| Crystal | Symmetry | System | Functional | Remark | Electronic density of states at the Fermi energy, N(EF) [states/(eV atom)] |
|---|---|---|---|---|---|
| Co | Fm-3m | free-standing wire, 0.56 nm across and running along [111],, 14 atoms per repeat | DFT (PBEsol) | a lower magnetic state may have been missed | 1.35 |
| RuAl | Pm-3m | Al randomly substituted for Ru, 11.8 per 100 lattice sites, or 24% of the Ru sites | r²SCAN on PBEsol geometries | - | 0.31 |